| formula | symmetry | system | method | result |
|---|---|---|---|---|
| InAlSe$_{2}$(11$\bar{2}$0) surface | R3m, #160 | 5.6-Å-thick slab | r²SCAN | electron affinity 3.90 eV |
| SnSi6C4Ge3 | Cm | neutral C vacancy (site 1 of 4), 42-atom cell | r²SCAN | largest shift of a host atom 1.555 Å |